Calculated properties

## HfPS (Immm)
Boltzmann equation in r2SCAN results
wave-like tunneling fraction of the lattice thermal conductivity at 300 K from the Boltzmann transport equation with r2SCAN: 0.61 %
mean relative phonon linewidth at 300 K (BTE, r2SCAN): 0.60 %

## cubic Al2HgS4 (Fd-3m)
TASK results
computed energy band gap: 2.0 eV

## cubic GaTi3C4 (Pm-3m)
r²SCAN results
modulus of rigidity (G): 150 GPa
Young's modulus: 372 GPa

## trigonal PaCs2F6 (P-3m1)
r2SCAN+rVV10 results
remark: the magnetic order is undecided
largest local moment: 0.78 μ_B
Js: 0.06 T
min(E_non-FM) − EFM: 0.0 meV per magnetic atom

## monoclinic NiY5S4 (C2/m)
r²SCAN results
net magnetization: 0.0 μB/atom

## triclinic ZnCu2SiSe2S2 (P1), temperature: 300
Boltzmann equation in r2SCAN results
average lattice thermal conductivity at 300 K from the Boltzmann transport equation with r2SCAN: 5.01 W/(m·K)
minimum over directions of the r2SCAN lattice thermal conductivity (LTC) at 300 K: 4.86 W/(m·K)
r2SCAN anisotropy ratio (max/min) of the lattice thermal conductivity κL at 300 K: 1.09
average frequency-normalised phonon broadening at 300 K at the r2SCAN level: 2.5 %
wave-like tunneling fraction of the lattice thermal conductivity at 300 K from the Boltzmann transport equation with r2SCAN: 1.93 %

## cubic Pt3V(111) slab (Pm-3m)
r²SCAN results
work function: 5.2 eV

## monoclinic Nb2SnO6 (C2/c)
r²SCAN results
density: 5.67 g/cm^3
decomposition energy ΔEd (compound minus competing phases): -29 meV per atom
atomization energy per atom: 6.27 eV atom⁻¹

## triclinic MoBi14O24 (P1), gap: HSE06, wavelength: 589, thickness: 500
r2SCAN with independent particles and HSE06's gap results
polarization anisotropy of the absorption onset: 0.03 eV
α(589 nm): 0.00 per μm
theoretical maximum solar cell efficiency for a film 500 nm thick: 0.0 %
ion-clamped dielectric constant within the independent-particle approximation (IPA): 5.08
Abbe number: 19.3

## Ba2BiInS5 (Cmc21), (110) surface
r²SCAN results
surface formation energy: 0.6 J/m²

## rhombohedral MnNiF6 (R-3)
r2SCAN+U results
remark: without scattering by spins
lattice thermal conductivity along the a axis at 300 K from the Boltzmann transport equation with r2SCAN+U: 8.35 W/(m·K)
b-axis lattice thermal conductivity κl at T = 300 K from Boltzmann transport theory at the r²SCAN+U level: 8.35 W/(m·K)
c-axis lattice thermal conductivity at 300 K from the Boltzmann transport equation with r2SCAN+U: 11.62 W/(m·K)
r2SCAN+U Boltzmann-transport lattice thermal conductivity κl along the highest-κ direction at 300 K: 11.62 W/(m·K)
average lattice thermal conductivity of the isotopically pure crystal at 300 K (BTE, r2SCAN+U): 9.47 W/(m·K)

## rhombohedral Ga4CdAs4S (R3m)
r2SCAN+rVV10 results
lattice thermal conductivity along the a axis at 300 K from the Boltzmann transport equation with r2SCAN: 18.45 W/(m·K)
b-axis κl at T = 300 K obtained by solving the BTE with the r²SCAN functional: 18.45 W/(m·K)
r2SCAN BTE lattice thermal conductivity along c at 300 K: 9.05 W/(m·K)
κ-weighted median phonon MFP (r2SCAN, BTE, 300 K): 79.8 nm
average lattice thermal conductivity κL at 300 K without isotope scattering (Boltzmann transport equation, r2SCAN): 15.68 W/(m·K)
four-phonon (4ph) share of scattering among the phonons responsible for heat transport at 300 K from the Peierls–Boltzmann equation in r2SCAN: 15.0 %

## orthorhombic ordered Mg0.75Cd0.25Se (Pmn21)
r²SCAN results
atomic volume: 27 Å^3/atom

## W2B (I4/mcm)
r²SCAN results
net magnetization: 0.0 μB/atom

## MgBeSn2Sb4 (I-4)
G₀W₀@r2SCAN (with r2SCAN's spin-orbit coupling added) results
computed direct QP gap (G₀W₀+SOC): 0.74 eV
computed offset of the smallest direct gap above the band gap in G0W0 with SOC: 0.12 eV

## monoclinic InMg2SbN4 (Pc)
r²SCAN results
density: 5.07 g/cm^3
decomposition energy ΔEd (compound minus competing phases): 8 meV per atom
atomization energy per atom: 3.88 eV atom⁻¹